At the EAM (force field) level, NiAl5 (P4/mmm) (remark: without LO-TO splitting) shows a highest phonon wavenumber at q = 0 (without LO–TO splitting) of 292 cm-1.

At the GFN1-xTB (tight binding) level, ordered AlP0.5As0.5 (R3m) (remark: without LO-TO splitting) shows a highest phonon wavenumber at q = 0 (without LO–TO splitting) of 393 cm-1.

According to MACE-MPA-0 (machine-learned potential), SrSc2HfO6 (R32) (remark: without LO-TO splitting) has a highest phonon wavenumber at q = 0 (without LO–TO splitting) of 711 cm-1.

According to SevenNet-0 (machine-learned potential), ordered HgS0.5Se0.5 (P3m1) (ε_biax = -1% in the (0001) plane) (remark: without LO-TO splitting) has a highest phonon wavenumber at q = 0 (without LO–TO splitting) of 226 cm-1.

According to SevenNet-0 (machine-learned potential), Ta2CN (P-6m2) (remark: without LO-TO splitting) has a highest phonon wavenumber at q = 0 (without LO–TO splitting) of 603 cm-1.

According to DFT-r2SCAN, Sr2ZrTiO6 (I4/m) (under uniaxial strain of +1% in the [001] direction, other dimensions fixed) (remark: without LO-TO splitting) has a highest phonon wavenumber at q = 0 (without LO–TO splitting) of 806 cm-1.

According to PET-OMAD-S (machine-learned potential), Li2TaNbO6 (R-3) (remark: without LO-TO splitting) has a highest phonon wavenumber at q = 0 (without LO–TO splitting) of 872 cm-1.

According to MACE-MPA-0+D3(BJ) (machine-learned potential), ordered Mg0.25Zn0.75S (P3m1) ((0001)-plane biaxial strain: +3%, cell clamped out of plane) (remark: without LO-TO splitting) has a highest phonon wavenumber at q = 0 (without LO–TO splitting) of 339 cm-1.

According to DFT (LDA), ordered Cd0.5Zn0.5Te (R3m) (ε_biax = +1% in the (0001) plane) (remark: without LO-TO splitting) has a highest phonon wavenumber at q = 0 (without LO–TO splitting) of 183 cm-1.

At the SevenNet-0 (machine-learned potential) level, FeCoPtRh (Pmmm) (remark: without LO-TO splitting) shows a highest phonon wavenumber at q = 0 (without LO–TO splitting) of 188 cm-1.

At the DFT-PBE level, MgSnN2 (R3m) (P = 5 GPa) (remark: without LO-TO splitting) shows a highest phonon wavenumber at q = 0 (without LO–TO splitting) of 666 cm-1.

At the rigid-ion Morse (force field) level, Ba2CaTi3O9 (Amm2) (remark: doubtful; without LO-TO splitting) shows a highest phonon wavenumber at q = 0 (without LO–TO splitting) of 734 cm-1.

At the optB88-vdW level, SnWTe4 (P-6m2) (remark: without LO-TO splitting) shows a highest phonon wavenumber at q = 0 (without LO–TO splitting) of 218 cm-1.

According to DFT-PBEsol, HfZr2SiO8 (C2/m) (under uniaxial strain of -3% in the [100] direction, other dimensions fixed) (remark: without LO-TO splitting) has a highest phonon wavenumber at q = 0 (without LO–TO splitting) of 839 cm-1.

At the MACE-MPA-0 (machine-learned potential) level, ordered Hf0.8Ti0.2C (Immm) (remark: without LO-TO splitting) shows a highest phonon wavenumber at q = 0 (without LO–TO splitting) of 662 cm-1.

At the DFT-PBE level, Ba4MgZr5O15 (Cmmm) (remark: without LO-TO splitting) shows a highest phonon wavenumber at q = 0 (without LO–TO splitting) of 814 cm-1.